Simulation summary

rev-vdW-DF2 predicts that the reaction Ru(CH2CHCHCH2)(PhEt)* → Ru(PhEt)* + CH2CHCHCH2* on Ru(0001) precovered with 5.0 O per nm² (1.59 nm² cell, PhEt: ethylbenzene) (remark: this method missed its lab check on clean surfaces' barriers; a pose with a barely broken bond is lower; an adsorbed state may be short-lived; the barrier may be far too high, as the path may not begin at the reactant's lowest pose; DFT didn't follow the whole path) has a forward barrier E_a,fwd, referenced to the adsorbed reactant of 1.14 eV. rev-vdW-DF2 predicts that the reaction Ir(acac)3* → Ir(CH3C(O)CC(CH3)O)(acac)2* + H* on Ir(111) precovered with 3.7 CO per nm² (1.61 nm² cell, acac: acetylacetonate) (remark: this method missed its lab check on clean surfaces' barriers) has a forward barrier E_a,fwd, referenced to the adsorbed reactant of 0.50 eV and a change in transition-state energy from the clean surface, with both energies relative to the gas of 0.62 eV. rev-vdW-DF2 gives SiHSi* dissociation to SiH* + Si* at the (100) surface of rhodium (remark: this method missed its lab check; an adsorbate has partly split) a forward barrier E_a,fwd, referenced to the adsorbed reactant of 1.02 eV. rev-vdW-DF2 predicts that the reaction Mo((CH3)3CN)2(N(CH3)2)2* → Mo((CH3)3CN)(N(CH3)2)2* + (CH3)3CN* on Mo(321) precovered with 5.4 Si per nm² (1.67 nm² cell) (remark: this method missed its lab check on clean surfaces' barriers) has a forward barrier E_a,fwd, referenced to the adsorbed reactant of 0.79 eV and an E_TS relative to the gas-phase reactant of -2.10 eV.